First-principles data

When a N_O center (5-fold site) in Rb2Sb2Al2O7 (P-3m1) (substitution level 1/14) is calculated with hybrid DFT (HSE06), the calculated widest gap near the Fermi level is 2.069 eV, the calculated gap between filled and empty levels is 2.069 eV, the net spin moment of the cell is 1 μB and the largest spin moment on one atom is 0.583 μB.